Simulation summary

Formula, Space group, System, Theory, Mean atomic volume [Å^3/atom]
KCN, Cc, at 2 GPa, DFT-PBEsol, 19.9